Calculated properties

At the DFT-r2SCAN level, silicon diffusion via vacancies in copper dialuminide (CuAl2) in I4/mcm, #140 (on Al's site, paired with a vacancy of Al) (remark: not checked against measurements) shows a solute–vacancy binding enthalpy at 0 K (positive when the pair is bound) of 0.10 eV. At the RPBE level, a single Ru adatom on Mo(110) with Cu in a quarter of its top layer (remark: not checked against measurements; the added element's arrangement is assumed) shows an Ed (hopping, easiest direction) of 1.016 eV and an energy barrier for the exchange mechanism with a surface atom of 0.946 eV. According to r2SCAN+rVV10, polar o-Hf0.5Zr0.5O2 co-doped on the cation sublattice with Ga (6.25%) and Ta (6.25%) (stress-free, one quasi-random Hf14Zr14Ga2Ta2O64 cell) has a V per cation of 33.19 Å³ and an average polar anion displacement relative to the fluorite structure of 0.264 Å. According to r2SCAN on r2SCAN+rVV10 geometries, a free-standing (111) slab of polar orthorhombic (Pca21) HfO2 with 8 cation layers (polar axis c, in-plane lattice relaxed, with areas as cut, bare) (remark: not checked against measurements) has a ΔE_bulk of the parent phase relative to the m-phase (P21/c) of 61.7 meV per cation and a vacuum level step across the film (positive-polarization side minus negative-polarization side) of -3.83 eV.